Calculated properties

- clean (111) surface of Ir, reaction WF5* → WF4* + F* (further dissociation; following WF6 → WF5* + F*; the grafted W is bonded to three Ir of the surface), 1.02 nm² cell: r2SCAN+rVV10 W-F distance at the transition state (a bond that the reaction breaks) 2.62 Å, lower bound on the transition state's imaginary frequency 93 cm-1
- clean (110) surface of Mo, reaction WF6 → WF5* + F* (dissociative adsorption), 1.12 nm² cell: r2SCAN+rVV10 (remark: other bonds change too; the saddle covers only a later part of the step) W-F distance at the transition state (a bond that the reaction breaks) 2.35 Å, lower bound on the transition state's imaginary frequency 70 cm-1